Computed values

Al2In2PAsSb2 (#8), -0.5% [100] uniaxial strain | HSE | distance from indium to the furthest atom in its first coordination sphere 2.807 angstrom | mean ε_trans 0.117 %